DFT results

crystal  symmetry  system  method  remark  result
TS2 for Ge–Si bond cleavage in GeH(OH)2-SiH3 (SiGe cluster model) by aqueous NH2O⁻  -  3 further explicit waters, etchant at 1 mol/L, associative path; at this point: Ge-Si breaks  ωB97M-V/SMD//B3LYP-D4  -  Ge-Si Wiberg bond order (bond to the leaving group) 0.22; intrinsic atomic orbital charge on the central Ge 1.40 e; intrinsic atomic orbital charge on the leaving Si -0.25 e
hydroxyl-terminated α-Al2O3(0001) (15.3 μ-OH/nm²)  -  band of the bend of OH bonded to two Al (the highest in wavenumber of 4 such; 4 modes per cell) at the reacting site after the step O-H* + MoF6 → O-MoF5* + HF, computational cell 1.4 nm² in area  r²SCAN+rVV10  such values missed their lab check in r2SCAN+rVV10; the product may have lower forms  harmonic wavenumber (intensity-weighted mean) 963 cm-1; harmonic wavenumber with D in place of H 739 cm-1
monoclinic ZrO2  P21/c, #14  Li substitutional on Zr, charge -1, C1 symmetry, atom: the defect's O, with 1 O, 2 Zr and 1 Li as neighbours  r2SCAN  -  single-atom (Einstein) wavenumber (stiffest axis, with all other atoms held) 644 cm-1; single-atom (Einstein) wavenumber (middle axis, with all other atoms held) 495 cm-1; single-atom (Einstein) wavenumber (softest axis, with all other atoms held) 266 cm-1
near-interface Si dangling bond backed by three Si, Al2O3 on Si(001)  -  0.5 Å into the Si from interface 2, the lower (001) face of Si against Al2O3, total charge 0, reaction: Si• + HCl → Si-Cl + H  r2SCAN  one path at one site in one model; not checked against measurements  reaction energy from separated reactants to separated products 0.40 eV